Simulation summary

formula	space group	system	functional	remark	result
2H-WSe2	#194	point defect P_Se, 2H polytype, at the measured lattice, charge -1, atom: W with 1 P at 2.44 Å and 5 Se at 2.52 to 2.54 Å, 2.4 Å from the defect	r2SCAN ΔSCF	such values missed their lab check, which had only other elements	core-level W 4f binding-energy shift (relative to the perfect crystal) -0.59 eV; initial-state part of the W 4f shift (relative to the perfect crystal) -0.62 eV; final-state (screening) part of the W 4f shift (relative to the perfect crystal) 0.03 eV
2H-WS2	-	point defect Mo_W, 2H polytype, at the measured lattice, charge 0, atom: W with 6 S at 2.40 Å, 3.2 Å from the defect	HSE06 ΔSCF on r2SCAN geometries	such values missed their lab check, which had only other elements	core-level W 4f binding-energy shift (relative to the perfect crystal) 0.02 eV